single O atom inserted into amorphous Ti38B25N37, mean over cells by r2SCAN on a learned potential's geometries (remark: a learned potential made the glass) => average site-to-site jump length along the minimum-barrier percolating pathway 1.2 Å